Simulation summary

SiOCH model surface of methylated a-SiO<sub>2</sub> (2.8 Si-CH<sub>3</sub>/nm², 1.4 OH/nm²), reaction OctSH → C8H17S* + H* (by S-H scission, opening one of the surface's Si-O bonds; OctSH = 1-octanethiol), 2.90 nm² cell, gas at 10 Pa / transition-state theory on r2SCAN+rVV10 (remark: this method missed its lab check on sticking probabilities; one patch of a glass that a learned potential made; the slab may have a lower form) / E<sub>a</sub>(from adsorbed state, 250 °C) in the Arrhenius rate law 1.37 eV / log10 of the attempt frequency for reaction from the adsorbed state in s⁻¹ at 250 °C 12.4 / log10 of the first-order rate constant for reaction of the adsorbed species, in s⁻¹, at 250 °C -0.8 / log10 of the back-reaction rate constant in s⁻¹ at 250 °C 3.2 / base-10 logarithm of the per-site forward rate in s⁻¹ at 250 °C, assuming no reverse reaction -7.9